Crystal, System, Theory, Remark, (+3/+1) charge transition level above the VBM of orthorhombic Hf0.5Zr0.5O2 [eV]
an O vacancy with added H near the interface of orthorhombic Hf0.5Zr0.5O2(100) on amorphous SiO2, 3.0 Å into the orthorhombic Hf0.5Zr0.5O2 from interface 1, TASK, one site in one model; the passivant doesn't stay bonded at the defect; a nearby site is lower; a lower state of another sort isn't counted; its depth differs with its charge; the same calculation in HSE06 missed its lab check, 2.30